First-principles data

Compound; Case; Functional; Remark; Result
fluorinated wurtzite ZnO (10-10) surface with an F coverage of 11.9 nm⁻²; reaction Zn* + 2 F* + 2 Htfac(g) → Zn vacancy + Zn(tfac)2(g) + 2 HF(g) (tfac = trifluoroacetylacetonate) at a top Zn atom (originally bonded to 4 F and 1 O), 1.34 nm² surface cell; rev-vdW-DF2//r²SCAN+rVV10; "r2SCAN+rVV10 missed its lab check on which materials etch; the surface is metastable, as it has a lower form"; ΔE_rxn per atom removed (overall reaction) 1.37 eV
ion-pair process e⁻ + MnCl(CO)2 → [MnCl(CO)]⁻ + [CO]⁺ + e⁻ (gas phase); -; ωB97M-V//ωB97X-D3(BJ); "not checked against measurements; spin-contaminated"; thermochemical onset at 0 K 13.73 eV
W-site B in amorphous WN; sample mean, one value per site; r²SCAN; "not checked against measurements; a learned potential made the glass; some hops differ from the host atom's; only 2 sites gave a value; sites were chosen for an easy hop of the host's atom"; vacancy-hop activation energy relative to W self-diffusion (migration barrier difference minus binding energy) -0.16 eV
gaseous VMe3; name: trimethylvanadium; ωB97M-V//ωB97X-D3(BJ); -; "energy change of the cation on relaxation from the neutral geometry (with rearrangement) -1.74 eV; energy of the relaxed anion relative to the anion at the neutral geometry -0.29 eV"